Computed values

According to optB86b-vdW, Cr8Ru [I4/mmm] (remark: doubtful: it includes the strain energy of another functional's geometry) has a formation energy from the elements of 0.05 eV atom⁻¹.
At the r2SCAN meta-GGA level, Rh_Co (6-fold site) in hexagonal YCo4Al [P-6m2] (substituted fraction x = 1/24) shows a cell parameter a of 5.039 angstrom, a c-axis lattice parameter of 3.926 angstrom, an average bond length at the dopant site (6 nearest neighbors) of 2.490 angstrom and a relative change in volume per atom of 0.883 %.
According to DFT (PBEsol), Fe_Cr in cubic CrCu7 [Fm-3m] (substituted fraction x = 1/4) has a cell parameter a of 7.197 angstrom, an average bond length at the dopant site (12 nearest neighbors) of 2.521 angstrom and a relative change in volume per atom of -0.659 %.
At the LAK level, Cd_Mn in tetragonal CuMnTe2 [P-4m2] (25% Cd doping) (remark: doubtful: the smearing may have much effect on the result) shows a total spin moment per cell of 11 μ_B.
According to DFT-LDA, trigonal Zr3Se2Te4 [P-3m1] has a mean density of states in a window of roughly ±0.4 eV centred on E_F of 0.306 states/eV per atom.
At the DFT (PBEsol) level, the (11-20) surface of Y2SnC [P63/mmc] (3.6 Å film) (remark: doubtful) shows a mean density of states in a window of roughly ±0.2 eV centred on E_F of 0.164 states/eV per atom.
According to r2SCAN meta-GGA, monoclinic FePtTe4 [P2/m] has a net spin moment of 0.18 μB/atom.
At the r2SCAN meta-GGA level, Zn_Al (site 1 of 2) in α′-AlH3 (substituted fraction x = 1/18) shows a substitutional energy of 3.08 eV.